Calculated properties

Task: estimate the PBEsol result for BaMgAsH (P3m1).
Answer: formation enthalpy -0.85 eV atom⁻¹

Task: estimate the LDA result for SnSeTe (P63mc).
Answer: formation enthalpy -0.17 eV atom⁻¹

Q: What does r2SCAN give for 8H-SiC (P63mc) (-0.5% biaxial strain in the (0001) plane)?
A: The minimum optical phonon frequency ω_min at the Γ point (imaginary modes negative) is 115.2 1/cm, the lattice thermal conductivity at 300 K, averaged over x, y and z is 372.3 W/(m·K), the in-plane (⊥ c) lattice thermal conductivity at 300 K is 416.0 W/(m·K), the c-axis phonon thermal conductivity κ_ph at T = 300 K is 284.9 W/(m·K) and the directionally averaged lattice thermal conductivity at 300 K without isotope scattering is 423.5 W/(m·K).
Measurements on unstrained SiC (4H, P63mc) find a thermal conductivity of 345 W/(m K) (single crystal, along c, 300 K, semi-insulating). Measurements on unstrained SiC (hexagonal (listed as wurtzite), P63mc) find a thermal conductivity of 4.9 W/(cm K). Measurements on unstrained SiC (α, P63mc) find a thermal conductivity of 490 W/(m K) (in the basal plane).

Task: estimate the LDA result for SnFBr (C2/m) (P = 8 GPa).
Answer: computed VBM–CBM gap 1.49 eV

Q: What does optB86b-vdW give for AgIn4AlSe8 (P-42m)?
A: The mean atomic volume is 27.9 Å³/atom.

Q: What does CAM-B3LYP give for CdHg5S2Se4 (P1) (biaxial ε_∥ = -0.5%, (001) plane)?
A: The computed VBM–CBM gap is 2.47 eV.

Task: estimate the r2SCAN result for Be3Zn3Te4Se2 (P1).
Answer: mean atomic volume 23.6 Å³/atom

Task: estimate the optB88-vdW result for TiRu (P4/mmm).
Answer: density of states within about 0.4 eV of the Fermi energy 0.331 states/eV per atom

Q: What does optB88-vdW give for YZnAs (P-6m2)?
A: The mean atomic volume is 20.5 Å³/atom.

Q: What does PET-OMAD-S (machine-learned potential) give for ordered W0.5Mo0.5Ru (P4/mmm)?
A: The formation enthalpy is 0.06 eV atom⁻¹.

Q: What does PBEsol give for Ta2O5 (Pmmn) (+4.5% (001) biaxial strain, out-of-plane dimension fixed)?
A: The average ε_∞ is 5.532 and the long-wavelength index of refraction (isotropic average) is 2.352.
As measured, unstrained Ta2O5 (phase not stated) has an electronic permittivity of 4.84 (refractive index squared) and a refractive index of 2.28 (at 400 nm).

Q: What does HISS give for HfPd2Cu (I4/mmm)?
A: The computed VBM–CBM gap is 0.00 eV.

Q: What does PBEsol give for Al3NP2 (P-4m2)?
A: The modulus of rigidity (Hill average) is 54.83 GPa, the VRH Young's modulus is 140.8 GPa, the C11 is 202.0 GPa, the C12 is 56.01 GPa and the C13 is 86.02 GPa.

Task: estimate the GFN1-xTB (tight binding) result for TiPtS2Se2 (P-3m1) (P = 3 GPa) (remark: doubtful: it relaxed to a cell whose proportions differ from the given one's by over 8%; without LO-TO splitting).
Answer: highest Γ-point phonon frequency 314 1/cm

Task: estimate the r2SCAN result for BaCuZnAs2 (I-4m2).
Answer: electrical resistivity at 300 K 41.4 μΩ·cm

Task: estimate the HSE06 result for Na2YBiTe4 (P2/m).
Answer: computed VBM–CBM gap 1.91 eV